{"compound": "aqueous PO(OH)2-OSi(OH)3 + H3PO4 reaction (P–O cleavage, cluster model of phosphosilicate glass)", "system": "explicit solvation by 3 extra waters, 1 molar etchant, direct channel, not via an adduct", "method": "LC-ωPBE-D3(BJ)/SMD//B3LYP-D4", "remark": "this method missed its lab check", "Gibbs free energy of association of the separated reactants into the reactant complex at 25 °C [kJ/mol]": -12.4, "Gibbs energy of the transition state relative to the separated reactants (P-O forms, P-O breaks and H transfer, 25 °C) [kJ/mol]": 146.9, "G_rel of the product complex (25 °C, reference: infinitely separated reactants) [kJ/mol]": 8.5}
{"compound": "HfO2 in the polar orthorhombic Pca2_1 structure with Al replacing 6.25% and Sc replacing 6.25% of the cations, charge-balanced by vacancies on 3.12% of the O sites", "system": "σ = 0, Hf28Al2Sc2O62 SQS (one configuration), monodomain, direction 1 = longest axis, direction 3 = +P defined from the fluorite structure", "method": "r2SCAN+rVV10", "remark": "not checked against measurements", "piezoelectric coefficient e31 [C/m²]": 0.36, "piezoelectric coefficient e32 [C/m²]": -2.01, "piezoelectric coefficient e15 [C/m²]": -0.13, "piezoelectric coefficient e24 [C/m²]": 1.50}
{"compound": "reaction As(NH2)(g) + e⁻ → As⁺(g) + NH2⁻(g) + e⁻", "method": "CCSD(T)//ωB97X-D3(BJ)", "remark": "not checked against measurements; a ground state's spin is unsure; an atom's spin-orbit lowering may be too small", "0 K thermochemical threshold energy [eV]": 11.57}
{"compound": "amorphous Si3N4 film surface with NH2 and NH site densities of 4.3 and 4.3 nm⁻², respectively", "system": "reaction N-H* + Hf(NMe2)4 → N-Hf(NMe2)3* + HNMe2 (Hf(NMe2)4 = tetrakis(dimethylamido)hafnium) at a full inhibitor layer of butanoic acid (bound by nPrCOOH + NH2* → C4H7O2* + NH3; 4.3 per nm²), less one molecule per cell,, 1.16 nm² surface unit cell", "method": "r2SCAN+rVV10", "remark": "an unconfirmed saddle; one patch of a glass that a learned potential made; the slab has a lower form", "shortest of the 4 reacting H–N distances at the transition state [Å]": 1.02, "maximum reacting H-N separation at the transition state among 4 [Å]": 4.57, "shorter of the two Hf-N distances involved in the reaction at the transition state [Å]": 2.26, "larger reactive Hf-N separation at the transition state [Å]": 2.57}